First-principles data

formula & system & functional & remark & result \\
\hline
amorphous indium gallium zinc oxide with an atomic ratio of In:Ga:Zn = 5:1:3 & O atom (bonded to 2 In and 1 Zn; to 3 In and 1 Zn without the defect; 2.45 Å from the defect) at interstitial H (charge -1; as H on metal; nearest metals Zn at 1.7 Å, In at 1.7 Å, Zn at 2.5 Å, In at 3.1 Å and In at 3.3 Å) & DFT-r2SCAN & such values missed their lab check; a learned potential made the glass; usually not the lowest form at this charge; the sign means little, as η is near 1 & ¹⁷O C_Q 3.38 MHz; EFG asymmetry parameter η 0.98 \\
α-cristobalite SiO2(101) with a single-silanol density of 4.9 nm⁻² & band of the O-H stretch of OH bonded to Si (2 modes per cell) at the reacting site before the step Mo(CO)6 → Mo(CO)5* + CO, 1.6 nm² per periodic cell & rev-vdW-DF2 & - & average length of the bonds undergoing the stretching vibration 0.976 Å \\
amorphous InGaZnO4 & O atom (neighbours Ga at 1.81 Å (which has 4 O), Ga at 1.86 Å (4 O), In at 2.23 Å (6 O); 2.62 Å from the defect) at an O vacancy (charge +2; the missing O was bonded to 1 In, 1 Ga and 2 Zn; nearest metals Zn at 1.9 Å, Ga at 2.1 Å, Zn at 2.5 Å, In at 3.0 Å and Ga at 3.1 Å), 1 eV broadening, energy scale calibrated to ZnO's measured peak & r2SCAN with a full core hole & such values missed their lab check; a learned potential made the glass & X-ray absorption onset E_onset at the O K edge (0.25 Mb criterion) 532.34 eV; O K-edge XAS intensity-weighted average energy (IWAE, 528–548 eV) 538.80 eV; energy position of peak 1 of 3 in the O K-edge X-ray absorption near-edge structure 534.1 eV; energy of the 2nd of 3 peaks in the O K-edge XANES 537.5 eV; energy of the 3rd of 3 peaks in the O K-edge XAS spectrum 541.3 eV \\
amorphous In-Ga-Zn oxide (In:Ga:Zn = 3:1:1) & O atom (bonded to 3 In; 3.70 Å from the defect) at an O vacancy (charge 0; the missing O was bonded to 2 In and 1 Zn; nearest metals In at 1.7 Å, Zn at 1.8 Å, In at 1.9 Å, In at 3.3 Å and Zn at 3.3 Å) & DFT-r2SCAN & not checked against measurements; a learned potential made the glass; it may ionize in a larger cell; includes a lasting rearrangement of the glass; with the core hole its sign may differ & O 1s BE shift (initial state only) vs. mean O BE of the defect-free film -0.32 eV; initial-state oxygen 1s core-electron binding energy minus that of the same atom without the defect 0.21 eV \\
ZrCl4 adsorbed on bare C54-TiSi2(001) & coverage 0.64 per nm², intact & optB88-vdW & not checked against measurements; partly dissociated, with a bond stretched by over 18%; the thin slab distorts; the surface is metastable, as it has a lower form & adsorption energy E_ads (negative = exothermic) -3.84 eV \\
interstitial H in amorphous In-Ga oxide (In:Ga = 3:1) & 180-atom sample no. 1, Fermi level at the conduction band minimum, against ½H2 & DFT-HSE06 & a learned potential made the glass; not checked against measurements & site-minimum formation energy, charge +1 -1.36 eV; ΔE_f(q = -1) at the lowest-energy site, with q = -1 limited to the hydride 0.78 eV \\
elementary step SiIOC(CH3)(CHC(CH3)(O))* → SiOC(CH3)(CHC(CH3)(O))* + I* over the Si-terminated CoSi2(111) slab & - & optB88-vdW//rev-vdW-DF2 & not checked against measurements & reaction energy for separately adsorbed reactants and products 0.15 eV \\
elementary step CH3NC(CH3)NCH2* → CH3NC(CH3)NCH* + H* at the Al/Ni-terminated (110) surface of NiAl & - & rev-vdW-DF2 & this method missed its lab check & activation energy (E_a) relative to the adsorbed reactant state 0.69 eV; E_TS − E(gas-phase reactant) -1.71 eV \\